DFT results

slab of GaP(001)-2×2 with an adlayer of H atoms, reaction As4(g) → As4* (adsorption of a growth species), one H on each dimer, 1.18 nm² cell | rev-vdW-DF2//r²SCAN+rVV10 (remark: not checked against measurements) | adsorption energy (negative if bound) -0.52 eV
Si0.5Ge0.5(100), with OH on each dimer's Si and H on its Ge, on alternate sides of the row, etch step (*Ge)(*GeH)(*Si)Si(OH) + H2O(g) + H2O(g) → (*Ge)(*Si)Si(OH)2 + *GeH2 + H2O(g) (H2O breaking the Si-Ge dimer bond, with a second H2O as the proton's relay), at the Si that starts bonded to O at 1.66, Si at 2.36, Ge at 2.40 and Ge at 2.46 Å, whose 2.46 Å bond breaks, 1.22 nm² cell | transition-state theory on RPBE//r²SCAN+rVV10 (remark: r2SCAN+rVV10 missed its lab check on barriers; a higher saddle may lie on the way; one random arrangement of the alloy) | log10(k/s⁻¹) for barrier crossing from the adsorbed state at 25 °C -10.6 | log10(k/s⁻¹) for barrier crossing from the adsorbed state at 250 °C -1.6 | log10(k/s⁻¹) for barrier crossing from the adsorbed state at 600 °C 3.1